Ti6GeSi2 in P31m, no. 157, Hf replacing Ti (Hf_{Ti}) (11-fold site), 1 of 18 replaced by HSE06 → density of states within about 0.4 eV of the Fermi energy 0.437 states/eV per atom
CaTaGe in P4/nmm, no. 129 by optPBE-vdW → density of states within about 0.2 eV of the Fermi energy 0.513 states/eV per atom
Pb2ZrTiO6 in R3m, no. 160, Au replacing Pb (Au_{Pb}) (site 2 of 2), 1 of 8 replaced by r2SCAN → total spin magnetic moment of the cell 1 Bohr magnetons, largest on-site spin moment 0.382 Bohr magnetons
GaAl4As3Sb2(100) in I-4m2, no. 119, d_slab = 6.2 Å by PBEsol (remark: doubtful) → workfunction 4.85 eV
ScCuOS in P4/nmm by r2SCAN (remark: doubtful) → conduction-band effective mass 1.74 m0
Sn3Ge6Si in Cm, C substituting for Ge (site 2 of 6), 1 in 18 by HSE06 → density of states within about 0.4 eV of the Fermi energy 0.027 states/eV per atom
WN in Pm-3m, (110) surface, 3.9 Å film by PBEsol → density of states within about 0.2 eV of the Fermi energy 0.796 states/eV per atom
RbSb in P2_1/c, no. 14, Si replacing Sb (Si_{Sb}) (8-fold site), 1 of 16 replaced by PBEsol → total spin magnetic moment of the cell 1 Bohr magnetons, largest on-site spin moment 0.234 Bohr magnetons
Hf5Fe4Pd in P4/mmm, (110) surface, 8.7 Å film by SevenNet-l3i5 (machine-learned potential) → γ_surf 1.57 J/m2
La4SSe5 in Immm, no. 71, neutral La vacancy (V_{La}) (next to 6 Se), 30 atoms/cell by mBJ (remark: doubtful) → total spin magnetic moment of the cell 1 Bohr magnetons
Ga4AlP4Sb in Cm, no. 8 by r2SCAN+rVV10+SOC → conduction-band effective mass 0.26 m0
AgCd2AlSe4 in I-42m, (100) surface, 6.0 Å film by HSE06 → theoretical bandgap 2.10 eV
Cs2AgNbSe4 in C2/c, no. 15, I replacing Se (I_{Se}), 1 of 16 replaced by HSE06 → theoretical largest spacing between adjacent energy levels near the Fermi level 1.317 eV, theoretical energy separation between the highest filled and lowest empty states 1.294 eV, total spin magnetic moment of the cell 1 Bohr magnetons, largest on-site spin moment 0.663 Bohr magnetons
CaAu5GaGe in Imm2 by r2SCAN+SOC (remark: doubtful: it includes the strain energy of another functional's geometry) → ΔEf -0.34 eV atom⁻¹
Y2Au2Sn in P42/mnm, (101) surface, 10.7 Å film by r2SCAN+rVV10 → γ_surf 1.24 J/m2
SrRh2Sn2 in Cmme, no. 67, Sb replacing Sn (Sb_{Sn}) (5-fold site), 1 of 12 replaced by N12 → density of states within about 0.4 eV of the Fermi energy 0.621 states/eV per atom
Cr3CoTe8 in C2/m, no. 12, nanosheet, number of layers: 1 by rVV10 → density of states within about 0.2 eV of the Fermi energy 0.686 states/eV per atom, spin polarisation in the vicinity of the Fermi level 41.00 %, largest on-site spin moment 2.701 Bohr magnetons
Sr6GeN2(010) in C2/m, no. 12, d_slab = 7.9 Å by optB88-vdW → workfunction 2.36 eV
V5Ga3 in I-4m2, neutral H interstitial, 32-atom cell by rMS-RPBEl → density of states within about 0.4 eV of the Fermi energy 0.668 states/eV per atom
Sb4Te2S in R-3m, no. 166, neutral antisite Sb on the Te sublattice (Sb_{Te}), 28 atoms per supercell, pure elements as reference by rVV10 → E_f 0.40 eV
L12-ordered CoPt3, Rh replacing Co (Rh_{Co}), 1 of 8 replaced by SOGGA (remark: doubtful: it includes the strain energy of another functional's geometry) → substitution energy E_sub 0.07 eV
Nb3Mo2CrN6 in C2/m, no. 12 by PBEsol (remark: not the ground state; doubtful) → a-axis length 12.30 Å, b-axis length 2.851 Å, c-axis length 7.488 Å, density 8.476 g/cm3, mean nearest-neighbour (NN) spacing 2.126 Å, lattice parameter β (conventional cell) 115.2 deg
LiAgAl2S4 in I-4, no. 82 by DD-r2SCANH → theoretical bandgap 4.71 eV
Fr2NaFeCl6 in Fm-3m, neutral Fe interstitial, 30-atom cell, from the pure elements by r2SCAN+rVV10 (remark: doubtful: it includes the strain energy of another functional's geometry) → E_f 0.83 eV